DFT results

Calculations on LiLa4AuO8 (space group Cmmm) with r2SCAN yield a ΔE_f of -2.98 eV atom⁻¹.

With r2SCAN+rVV10, we obtain for CuZnO3H3Cl (space group P21/m) a ΔE_f of -1.16 eV atom⁻¹.

Calculations on CsCdPO4 (space group P21) with r2SCAN yield a ΔE_f of -2.20 eV atom⁻¹.

With r2SCAN+U, we obtain for Na14Mn2O9 (space group P-3) a ΔE_f of -1.53 eV atom⁻¹.

Calculations on Pt2TlSe3 (space group P-3m1) with r2SCAN yield a ΔE_f of -0.52 eV atom⁻¹.

Calculations on bismuth indate (space group R3c) with r2SCAN yield a ΔE_f of -1.54 eV atom⁻¹.

With r2SCAN, we obtain for MnPdAs (space group P-62m) a ΔE_f of -0.43 eV atom⁻¹.

Calculations on Fe2NiSe4 (space group C2/m) with r2SCAN yield a ΔE_f of -0.30 eV atom⁻¹.

Calculations on RhSbSe4 (space group C2/m) with r2SCAN+rVV10 yield a ΔE_f of -0.41 eV atom⁻¹.

With r2SCAN+U, we obtain for MoTaMgO6 (space group P42nm) a ΔE_f of -2.72 eV atom⁻¹.

With r2SCAN, we obtain for Zr7Sr2O16 (space group R-3) a ΔE_f of -3.69 eV atom⁻¹.

With r2SCAN+rVV10, we obtain for Bi2Te2S (space group R3m) a ΔE_f of -0.29 eV atom⁻¹.

Calculations on SrNbO3 (space group Pnma) with r2SCAN yield a ΔE_f of -3.10 eV atom⁻¹.

With r2SCAN+rVV10, we obtain for Be4CdTe5 (space group I-4m2) a ΔE_f of -0.44 eV atom⁻¹.

With r2SCAN, we obtain for AuLi3S2 (space group Ibam) a ΔE_f of -1.17 eV atom⁻¹.

Calculations on Cr2CaF10 (space group C2) with r2SCAN+U yield a ΔE_f of -3.00 eV atom⁻¹.